Calculated properties

triclinic Si2As3PO14 (No. 1), under biaxial strain of +2% in the (001) plane
functional: RPBE
hole mass (harmonic mean over directions): 2.407 m_e